DFT results

Compound  Space group  Case  Functional  Reciprocal of the direction-averaged inverse hole effective mass [mₑ]
HgPbTe$_2$  P6$_3$mc  -  WC  0.430
In$_4$Al$_3$P$_4$As$_3$  R3m  at 1.5 GPa  DFT-PBEsol  0.226
BeGa$_2$Te$_4$  I-4  -  DFT-PBEsol  0.218
Sc$_3$Cu$_3$SeS$_5$  P31m  -  r2SCAN+D3(BJ)  0.675